Simulation summary

At the ωB97M-V//r2SCAN+rVV10 level, the etch step (*Ge)2(*GeH)SiF + HF(g) + H2O(g) → (*Ge)2SiF2 + *GeH2 + H2O(g) (HF breaking the Si-Ge dimer bond, with H2O as the proton's relay) on Si$_{0.5}$Ge$_{0.5}$(100) 2×1 with a single H bonded to each dimer atom (site with one Si atom initially bonded to one F (1.61 Å) and three Ge (2.38, 2.39, 2.45 Å), 1.22 nm² surface cell) (remark: not checked against measurements; one random arrangement of the alloy) shows a ΔE$_{co}$-ads of the two molecules prior to reaction (negative means binding) of -0.84 eV, an energy change of reaction, separated reactants to products after desorption of -1.52 eV, a ΔE from separated reactants to adsorbed products, prior to desorption of -1.73 eV and a desorption energy of the gaseous reaction product of 0.22 eV.